At the ωB97X-D3(BJ) level, gaseous CoMe(CO)2 (name: dicarbonyl(methyl)cobalt) shows a Hirshfeld partial charge on cobalt of 0.20 e, a net Hirshfeld charge on the Me ligand of -0.27 e, a least positive Hirshfeld partial charge among the CO ligands of 0.02 e, a max. signed Hirshfeld charge on one CO ligand of 0.04 e, a Hirshfeld spin density on Co of 1.99 and a methyl Hirshfeld spin population of 0.05. According to ωB97X-D3(BJ), gaseous Co(C2Me2)(CO)(NO) (name: (2-butyne)(carbonyl)(nitrosyl)cobalt) has a Hirshfeld partial charge on cobalt of 0.07 e, a Hirshfeld charge on the 2-butyne ligand of 0.04 e, a Hirshfeld charge on the CO ligand of 0.02 e and a Hirshfeld charge on the nitrosyl ligand of -0.13 e.